Calculated properties

HSE06 on r²SCAN geometries predicts that an O atom (bonded to 2 Ga and 1 Zn; 2.91 Å from the defect) (the lower in coupling of 2 such) at an O vacancy with two H 3.4 and 5.8 Å away (charge +2; as one H on metal and a hydroxyl; the missing O was bonded to 2 Ga and 1 Zn; the metals nearest to the vacant site are Ga at 1.7 Å, Ga at 2.0 Å, Zn at 2.2 Å, Ga at 3.3 Å and Zn at 3.4 Å) in amorphous gallium-zinc oxide (2:1 Ga:Zn) (remark: such values missed their lab check; a learned potential made the glass; includes a lasting rearrangement of the glass) has a quadrupole coupling C_Q of ¹⁷O of 5.08 MHz.

DFT-PBEsol gives W diffusion along the [1-210] symmetric tilt boundary with a (20-21) boundary plane in hcp Ru (remark: the same calculation in r2SCAN missed its lab check) an activation energy including any defect formation (along [1-210]) of 3.36 eV, an activation energy including any defect formation (along [10-1-4]) of 4.69 eV, an activation energy in the easiest direction minus the bulk's of -2.20 eV and an activation energy in the easiest direction minus the bulk's, plus the segregation energy of -2.43 eV.

DFT-PBEsol gives zinc and hafnium co-doped GaN, hexagonal BN-like polymorph with planarity enforced, 8.33% and 8.33% of cation sites respectively (clamped to the wurtzite phase's (0001) plane at -2% biaxial strain, one quasi-random Ga40Zn4Hf4N48 cell) (remark: not checked against measurements) a lattice constant a of 3.159 Å and a lattice constant c of 5.290 Å.

RPBE//rev-vdW-DF2 predicts that the reaction Pt(CH3)3(Cp)* → Pt(CH2)(CH3)2(Cp)* + H* on Si-terminated PtSi(011) (axes b < a < c) precovered with 3.8 CH3 per nm² (1.58 nm² cell) (remark: the reactant is unbound in this method, so this means little) has an activation barrier from the adsorbed reactant of 1.72 eV.

DFT-HSE06 predicts that a Ga vacancy near the interface of pseudomorphic Al0.5Ga0.5N on GaN(0001) (6.2 Å into the GaN from interface 1, the Ga face, (0001), of GaN against Al0.5Ga0.5N, at a site bonded to 4 N) (remark: one site in one model; a metastable level; a broken-symmetry spin state; this method missed its lab check) has a vertical level above valence band of GaN (charge +1 to 0) of 1.07 eV, a relaxation energy after the vertical transition (charge +1 to 0) of 0.37 eV, a vertical level above valence band of GaN (charge 0 to +1) of 0.24 eV, a relaxation energy after the vertical transition (charge 0 to +1) of 0.46 eV and a mass-weighted displacement ΔQ between the charge states (+1/0) of 1.8 amu^½ Å.

ωB97X-D3(BJ) gives the gas-phase reaction HfCpCl3 + Si(OH)3(Si(OH)3) → Hf(Si(OH)3)Cl3 + Si(OH)3(cyclo[CHCHCHCHCH]) (second reactant: a molecular model of an oxygen vacancy, which is an Si-Si bond; surface modeled: silica) (remark: the new group bends back onto the metal, which a surface may not allow) a Si-C distance (new bond in the second product) of 1.88 Å, a Si-C Mayer bond order (new bond in the second product) of 0.95 and a Hirshfeld charge on the Si in the second product of 0.52 e.

r²SCAN on r²SCAN+rVV10 geometries predicts that the reaction Si-OH + H2S → Si-SH + H2O of one molecule with one Si-OH bond in non-crystalline SiO2 with 1 mol of OH per 6 mol of Si (simulation cell Si36O75H6) (at one 1.61 Å bond picked for a low transition state, with the attacked Si bonded to 4 O, and the leaving O to 1 H and 1 Si at an angle of 119° to the bond) (remark: not checked against measurements; the glass is a bond-switching model) has an energy of the molecule beside the bond before it reacts (relative to the free gas and the empty glass) of -0.18 eV.

DFT-r2SCAN gives an O atom (of a hydroxyl; neighbours Zn at 2.10 Å (which has 4 O), In at 2.25 Å (5 O), In at 2.28 Å (6 O); H at 0.973 Å; 0.97 Å from the defect) at interstitial H (charge -1; as a hydroxyl; nearest metals Zn at 2.3 Å, In at 2.6 Å, In at 2.6 Å, Zn at 2.9 Å and In at 3.0 Å) in amorphous multicomponent oxide with In, Ga and Zn cations in a mole ratio of 4:1:1 (remark: such values missed their lab check; a learned potential made the glass; it may ionize in a larger cell; metals trap two of the electrons, and in HSE06 such forms are almost never as stable as charge +1) a quadrupole coupling C_Q of ¹⁷O of -6.28 MHz and a field-gradient asymmetry η of 0.38.

DFT-PBEsol gives the band of the C-H stretch of CH bonded to two C and W (mixed with the C-H stretch of CH bonded to two C and two W; 2 modes per cell) at the reacting site after the step RuCp2 → Ru(C5H5)* + C5H5* on bare tungsten (110) substrate (1.1 nm² cell) (remark: the product may have lower forms) a mean length of the stretching bonds of 1.094 Å.

LC-ωPBE-D3(BJ)/SMD//B3LYP-D4 predicts that the aqueous cleavage of the Si-O bond of SiF3-OSiH3 (a cluster model of SiO2) by acid hydrolysis with H3O⁺ (1 further explicit water, etchant at 1 mol/L, associative path) (remark: this method missed its lab check; the change with temperature is unreliable; with so few waters the barrier may be far off) has a log10 of the Eyring rate per bond in s⁻¹ (80 °C, 1 mol/L of etchant) of -4.5 and a log10 of the Eyring rate per bond in s⁻¹ (160 °C, 1 mol/L of etchant) of -2.9.

HSE06 on r²SCAN geometries gives an O atom (bonded to 3 In; to 4 In without the defect; 3.59 Å from the defect) at an O vacancy (charge 0; the missing O was bonded to 1 In and 2 Ga; nearest metals In at 1.7 Å, Ga at 1.8 Å, Ga at 2.8 Å, Ga at 3.1 Å and In at 3.3 Å) in amorphous indium-gallium oxide (1:2 In:Ga) (remark: such values missed their lab check; a learned potential made the glass; includes a lasting rearrangement of the glass) a quadrupole coupling C_Q of ¹⁷O of 4.78 MHz.

B3LYP-D4/C-PCM gives the aqueous Si(OH)3-F + OH⁻ reaction (Si-F bond broken) (no further explicit waters, etchant at 1 mol/L, associative path) (remark: this method missed its lab check; with so few waters the barrier may be far off) a Gibbs energy rise at 25 °C (between the two points that set ωB97M-V's barrier) of 67.1 kJ/mol.